{"formula": "rhombohedral PbMg(CO₃)₂", "sg": "No. 148", "xc": "r²SCAN", "static permittivity εs in the screened Coulomb potential of a point charge": 13.6}
{"formula": "trigonal La₂O₂Se", "sg": "No. 164", "xc": "r²SCAN", "static permittivity εs in the screened Coulomb potential of a point charge": 16.1}
{"formula": "tetragonal CaSO₄", "sg": "No. 88", "xc": "r²SCAN", "static permittivity εs in the screened Coulomb potential of a point charge": 10.1}